DFT results

| formula | space group | case | method | remark | result |
|---|---|---|---|---|---|
| PtS₂ | P-3m1 | - | PBE+D3(BJ) | - | shear modulus (Hill average) 49.33 GPa; Young's modulus (Hill average) 116.7 GPa; elastic constant C11 231.2 GPa; elastic constant C12 65.08 GPa; elastic constant C13 31.69 GPa; elastic constant C33 38.73 GPa |
| Sb₄Se₃Te₃ | Pmn2₁ | -0.5% equibiaxial strain in (010) | PBE+D3(BJ) | - | hole mass (harmonic mean over directions) 0.872 m_e; energy relative to the unstrained cell 0.358 meV/atom; mean in-plane stress, positive in tension -0.378 GPa |
| YAl3N4 | P3m1 | - | GW (G0W0@PBEsol) | - | calculated band gap 3.32 eV |
| SnSiO₄ | P2 | - | HSE06@PBE | - | calculated smallest direct gap 4.051 eV |
| TiN | - | - | r2SCAN meta-GGA | without LO-TO splitting | top optical phonon 526 cm⁻¹ |
| ZrSi₃C₄ | P3m1 | - | GFN1-xTB (tight binding) | without LO-TO splitting | top optical phonon 821 cm⁻¹ |
| SnMoSe4 | P2/m | - | r2SCAN+rVV10 | - | density of states within about 0.2 eV of the Fermi level 0.495 states/eV per atom |
| Ba₂ScTaO₆ | Amm2 | uniaxial ε_[010] = +1%, ε⊥ = 0 | GGA-PBE | doubtful | hole mass (harmonic mean over directions) 1.652 m_e |
| Zr₂Ge₂SeO | P4mm | - | GGA-PBE | - | lowest optical phonon at the zone centre (negative if imaginary) -153.6 cm⁻¹ |
| MoP | P-6m2 | - | PET-MAD-S 1.6 (machine-learned potential) | - | elastic constant C44 152.5 GPa |
| Cd₂Hg₃ZnTe₆ | P3m1 | P3m1-type order, 10% pairs of dissimilar atoms | r2SCAN meta-GGA | - | energy relative to the P3m1 order with 20% unlike pairs 0.359 meV/atom |
| AgHF₂ | R-3m | - | GGA-PBE | doubtful | hole mass (harmonic mean over directions) 4.975 m_e |